Computed values

ωB97M-V//ωB97X-D3(BJ) run on gaseous LaH3, name: lanthanum trihydride finished: H 1s share of the orbital emptied by vertical ionization = 67 %, La 5d share of the orbital emptied by vertical ionization = 26 %, share of the orbital emptied by vertical ionization that lies outside the free atoms' occupied shells = 4 %, root-mean-square radius of the orbital emptied by vertical ionization = 2.1 Å
ωB97M-V//ωB97X-D3(BJ) run on gaseous MgH2, name: magnesium dihydride finished: H 1s share of the orbital emptied by vertical ionization = 95 %, share of the orbital emptied by vertical ionization that lies outside the free atoms' occupied shells = 5 %, root-mean-square radius of the orbital emptied by vertical ionization = 1.9 Å
ωB97M-V//ωB97X-D3(BJ) run on gaseous AlH3(AsH3), name: (arsine)trihydridoaluminium finished: H 1s share of the orbital emptied by vertical ionization = 70 %, Al 3p share of the orbital emptied by vertical ionization = 25 %, share of the orbital emptied by vertical ionization that lies outside the free atoms' occupied shells = 4 %, root-mean-square radius of the orbital emptied by vertical ionization = 1.8 Å
ωB97M-V//ωB97X-D3(BJ) run on gaseous YH2(OH), name: dihydrido(hydroxo)yttrium finished: H 1s share of the orbital emptied by vertical ionization = 79 %, Y 4d share of the orbital emptied by vertical ionization = 10 %, share of the orbital emptied by vertical ionization that lies outside the free atoms' occupied shells = 5 %, root-mean-square radius of the orbital emptied by vertical ionization = 2.0 Å
ωB97M-V//ωB97X-D3(BJ) run on gaseous [AlH3]2, name: aluminium trihydride dimer finished: H 1s share of the orbital emptied by vertical ionization = 71 %, Al 3p share of the orbital emptied by vertical ionization = 26 %, root-mean-square radius of the orbital emptied by vertical ionization = 2.5 Å
ωB97M-V//ωB97X-D3(BJ) run on gaseous AlHF2, name: difluorohydridoaluminium finished: H 1s share of the orbital emptied by vertical ionization = 52 %, F 2p share of the orbital emptied by vertical ionization = 29 %, Al 3s share of the orbital emptied by vertical ionization = 10 %, Al 3p share of the orbital emptied by vertical ionization = 6 %, root-mean-square radius of the orbital emptied by vertical ionization = 1.5 Å
ωB97M-V//ωB97X-D3(BJ) run on gaseous ZrH2Cl2, name: dichlorodihydridozirconium finished: H 1s share of the orbital emptied by vertical ionization = 61 %, Zr 4d share of the orbital emptied by vertical ionization = 29 %, Cl 3p share of the orbital emptied by vertical ionization = 6 %, root-mean-square radius of the orbital emptied by vertical ionization = 1.7 Å
ωB97M-V//ωB97X-D3(BJ) run on gaseous GaH3(NH3), name: amminetrihydridogallium finished: H 1s share of the orbital emptied by vertical ionization = 67 %, Ga 4p share of the orbital emptied by vertical ionization = 28 %, share of the orbital emptied by vertical ionization that lies outside the free atoms' occupied shells = 4 %, root-mean-square radius of the orbital emptied by vertical ionization = 1.7 Å
ωB97M-V//ωB97X-D3(BJ) run on gaseous ScH(vinyl)2, name: hydridodivinylscandium finished: H 1s share of the orbital emptied by vertical ionization = 43 %, C 2p share of the orbital emptied by vertical ionization = 36 %, Sc 3d share of the orbital emptied by vertical ionization = 12 %, C 2s share of the orbital emptied by vertical ionization = 4 %, share of the orbital emptied by vertical ionization that lies outside the free atoms' occupied shells = 4 %, root-mean-square radius of the orbital emptied by vertical ionization = 2.1 Å
ωB97M-V//ωB97X-D3(BJ) run on gaseous SnH2F2, name: difluorodihydridotin finished: H 1s share of the orbital emptied by vertical ionization = 50 %, F 2p share of the orbital emptied by vertical ionization = 32 %, Sn 5p share of the orbital emptied by vertical ionization = 14 %, root-mean-square radius of the orbital emptied by vertical ionization = 1.9 Å
ωB97M-V//ωB97X-D3(BJ) run on gaseous HfH2F2, name: difluorodihydridohafnium finished: H 1s share of the orbital emptied by vertical ionization = 68 %, Hf 5d share of the orbital emptied by vertical ionization = 24 %, share of the orbital emptied by vertical ionization that lies outside the free atoms' occupied shells = 5 %, root-mean-square radius of the orbital emptied by vertical ionization = 1.7 Å
ωB97M-V//ωB97X-D3(BJ) run on gaseous AlH2Cl, name: chlorodihydridoaluminium finished: H 1s share of the orbital emptied by vertical ionization = 48 %, Cl 3p share of the orbital emptied by vertical ionization = 42 %, Al 3p share of the orbital emptied by vertical ionization = 8 %, root-mean-square radius of the orbital emptied by vertical ionization = 2.0 Å
ωB97M-V//ωB97X-D3(BJ) run on gaseous ZrH2F2, name: difluorodihydridozirconium finished: H 1s share of the orbital emptied by vertical ionization = 64 %, Zr 4d share of the orbital emptied by vertical ionization = 28 %, share of the orbital emptied by vertical ionization that lies outside the free atoms' occupied shells = 4 %, root-mean-square radius of the orbital emptied by vertical ionization = 1.7 Å
ωB97M-V//ωB97X-D3(BJ) run on gaseous GaH2(OH), name: dihydrido(hydroxo)gallium finished: H 1s share of the orbital emptied by vertical ionization = 48 %, O 2p share of the orbital emptied by vertical ionization = 35 %, Ga 4p share of the orbital emptied by vertical ionization = 12 %, root-mean-square radius of the orbital emptied by vertical ionization = 1.8 Å
ωB97M-V//ωB97X-D3(BJ) run on gaseous InH2F, name: fluorodihydridoindium finished: H 1s share of the orbital emptied by vertical ionization = 57 %, F 2p share of the orbital emptied by vertical ionization = 23 %, In 5p share of the orbital emptied by vertical ionization = 15 %, root-mean-square radius of the orbital emptied by vertical ionization = 1.9 Å